hybrid DFT (HSE06) gives germanium in place of indium plus added hydrogen close to where amorphous Al2O3 meets the (001) surface of bixbyite-phase In2O3 (3.7 Å from interface 1, on the bixbyite In2O3 side) (remark: one site in one model; not checked against measurements) a binding energy (positive if bound) relative to interstitial H 7.3 Å into the bixbyite In2O3 (Fermi level at the VBM of bixbyite In2O3) of -0.32 eV, a binding energy (positive if bound) relative to interstitial H 7.3 Å into the bixbyite In2O3 (Fermi level at mid-gap of bixbyite In2O3) of -0.32 eV and a binding energy (positive if bound) relative to interstitial H 7.3 Å into the bixbyite In2O3 (Fermi level at the CBM of bixbyite In2O3) of -0.32 eV.